Computed values

* Ti7AlN2 (Fm-3m): r²SCAN enthalpy of formation -0.95 eV/atom
* GaBi (Pm-3m): GGA-PBEsol enthalpy of formation 0.10 eV/atom